Computed values

With DFT-r2SCAN, we obtain for the zirconium titanium osmium silicide Zr3TiOs3Si2 (space group P-62m, hexagonal) an atomic volume of 16.6 Å^3/atom.

With DFT-r2SCAN, we obtain for the lanthanum rhodium carbide La2Rh3C2 (space group P21/c, monoclinic) an atomic volume of 17.8 Å^3/atom.

Calculations on the neodymium yttrium scandium oxide NdYSc2O6 (space group P42/nmc, tetragonal) with DFT-r2SCAN yield an atomic volume of 12.7 Å^3/atom.

With r2SCAN+rVV10, we obtain for LiSm2YTe5 (space group C2/m) an atomic volume of 32.8 Å^3/atom.

Calculations on BaSrAlNbO6 (space group F-43m) with DFT-r2SCAN yield an atomic volume of 12.3 Å^3/atom.

Calculations on Y2Ge (space group P-3m1) with DFT-r2SCAN yield an atomic volume of 31.7 Å^3/atom.

Calculations on TaNbGe2As6 (space group P-1) with r2SCAN+rVV10 yield an atomic volume of 19.3 Å^3/atom.

With DFT-r2SCAN, we obtain for the scandium nickel indium silicide Sc4Ni2In3Si (space group Pmm2, orthorhombic) an atomic volume of 18.9 Å^3/atom.

Calculations on the gallium silicide GaSi3 (space group P-1, triclinic) with DFT-r2SCAN yield an atomic volume of 20.2 Å^3/atom.

With DFT-r2SCAN, we obtain for Ti4MoNi3 intermetallic (space group Cmcm, orthorhombic) an atomic volume of 14.0 Å^3/atom.

With DFT-r2SCAN, we obtain for MnNiGe (space group F-43m) an atomic volume of 14.5 Å^3/atom.

Calculations on the nickel palladium fluoride NiPd2F6 (space group Pbcn, orthorhombic) with r2SCAN+U yield an atomic volume of 12.8 Å^3/atom.

Calculations on MgFeVO4 (space group Imma) with DFT-HSE06 yield an atomic volume of 10.6 Å^3/atom.

With DFT-r2SCAN, we obtain for the strontium titanium hydride SrTi2H6 (space group P21/c, monoclinic) an atomic volume of 10.1 Å^3/atom.

Calculations on the actinium nickel manganese oxide Ac4NiMn3O12 (space group I41/a, tetragonal) with r2SCAN+U yield an atomic volume of 12.4 Å^3/atom.

Calculations on Ba4 Ir1 O8 (space group P21/m, monoclinic) with DFT-r2SCAN yield an atomic volume of 16.0 Å^3/atom.

Calculations on the strontium yttrium bismuth selenide Sr2YBiSe5 (space group Pnma, orthorhombic) with DFT-r2SCAN yield an atomic volume of 29.5 Å^3/atom.

Calculations on the yttrium titanium tin oxide Y2TiSnO6 (space group P21/m, monoclinic) with r2SCAN+rVV10 yield an atomic volume of 14.1 Å^3/atom.

With r2SCAN+rVV10, we obtain for Ag2 Bi1 Ge1 O5 (space group P-1, triclinic) an atomic volume of 15.5 Å^3/atom.

Calculations on the iron indium oxide Fe3InO6 (space group Cm, monoclinic) with r2SCAN+U yield an atomic volume of 11.9 Å^3/atom.

Calculations on S6 Sb3 V1 (space group P21/m, monoclinic) with r2SCAN+rVV10 yield an atomic volume of 23.0 Å^3/atom.

Calculations on F3 Fe1 O3 W1 (space group R3, rhombohedral) with r2SCAN+U+rVV10 yield an atomic volume of 12.7 Å^3/atom.

With DFT-r2SCAN, we obtain for Ba3NiTe4 (space group P4/nmm) an atomic volume of 37.1 Å^3/atom.

With DFT-r2SCAN, we obtain for the manganese palladium germanide MnPdGe2 (space group P21/c, monoclinic) an atomic volume of 15.7 Å^3/atom.